{"formula": "Ga₁₂ZrSc₃", "sg": "No. 123", "case": "cadmium-for-scandium substitution (Cd_{Sc}) (site 2 of 2), substituted fraction x = 1/6", "xc": "DFT-r2SCAN", "ΔE_sub [eV]": 3.13}